DFT results

formula & symmetry & system & theory & remark & result & measured \\
\hline
Li₅AlF₈ & P6₃mc, #186 & - & r2SCAN & - & density 2.73 g/cm³; energy above competing phases 18 meV/atom; cohesive energy 4.69 eV/atom & - \\
Sr₃Sc₄O₉ & R3, #146 & - & HSE06 & - & calculated least direct gap 5.11 eV & - \\
Na3AuO2 & P42/mnm & - & r2SCAN & - & magnetic moment 0.00 μB per atom & - \\
YbNiRhAs₂ (101) surface & P4/nmm, #129 & no spin & r2SCAN & - & surface energy 1.06 J/m² & - \\
K₃Na₃Bi₇Te₁₄ & Pm, #6 & - & r2SCAN+rVV10 & - & density 6.11 g/cm³; energy above competing phases 19 meV/atom; cohesive energy 2.80 eV/atom & - \\
HfAl8C7 & R-3m & - & r2SCAN & - & shear modulus 135 GPa; Young's modulus 324 GPa & - \\
Ru3Ir & P63/mmc & (0001) surface, slab: large & r2SCAN & - & adsorption energy of H2O by r2SCAN -0.62 eV; adsorption energy of NH3 by r2SCAN -1.15 eV; adsorption energy of H2O less that of NH3 by r2SCAN 0.52 eV & - \\
Sr₃SnO (202̄1) surface & P6₃/mmc, #194 & - & r2SCAN & - & surface energy 0.79 J/m² & - \\
YSc₃Pt₄Sb₄ & P4̄3m, #215 & - & r2SCAN+rVV10 & - & density 9.49 g/cm³; energy above competing phases 10 meV/atom; cohesive energy 5.68 eV/atom & - \\
FeNiP & Pnma, #62 & - & r2SCAN & - & shear modulus 78 GPa; Young's modulus 202 GPa & - \\
InVO₄ & Cmcm, #63 & - & r2SCAN+U & - & bulk modulus 87 GPa & bulk modulus = 69 GPa (CrVO4-type) \\
CuInTe₂ (110) surface & I4̄2d, #122 & - & r2SCAN+rVV10 & - & surface energy 0.47 J/m² & - \\
CuInMo₂O₈ & P1̄, #2 & - & HSE06 & - & calculated band gap 2.63 eV & - \\
Be₂₀PoS₁₉ & I4̄, #82 & - & r2SCAN & - & volume 14.9 Å³ per atom & - \\
Cu₂SiO₃ (0001) surface & P6/mmm, #191 & - & r2SCAN & may be polar & surface energy 1.21 J/m² & - \\
SrO₂ & C2/c, #15 & - & r2SCAN & - & bulk modulus 68 GPa & - \\
LiAlTe2 & I-42d & (110) surface, against: water & r2SCAN+rVV10 & - & semilocal ionisation energy 5.86 eV; semilocal electron affinity 3.33 eV & - \\
Sc₃CoSb₂ & Pnma, #62 & - & r2SCAN & - & largest atomic moment 0.72 μB; magnetisation 0.00 T; size of the spin polarisation at Fermi level 0.00 %; lead of parallel spins over the best other order -6 meV per magnetic atom & - \\
Bi₂Te₃ & P3̄c1, #165 & - & r2SCAN+D4 & - & barrier to sliding 0.53 meV/Å²; barrier to sliding, at the harder gap if there are two 0.53 meV/Å² & - \\
ScHfZrFe₅Co & P3̄m1, #164 & - & r2SCAN & - & formation energy -0.24 eV per atom & - \\
InAlSiS₄ & I222, #23 & - & r2SCAN & - & shear modulus 13 GPa; Young's modulus 33 GPa & - \\
Ge₃Si₅B₂₀ & P1, #1 & - & r2SCAN & - & shear modulus 146 GPa; Young's modulus 335 GPa & - \\
Ba₅Sn₂O₉ & I4/mmm, #139 & - & r2SCAN & - & bulk modulus 104 GPa & - \\
Sr16Co7AuMo8O48 & P-1 & - & r2SCAN+U & - & formation energy -2.45 eV per atom & - \\